First-principles data

rock-salt tin antimonide (space group Fm-3m) (+3% biaxial strain in the (001) plane) was studied in DFT (PBEsol), where its calculated band-gap energy equals 0.00 eV. In the lab, unstrained SnSb (phase not stated) shows a band gap of 0 eV (a metal, no gap).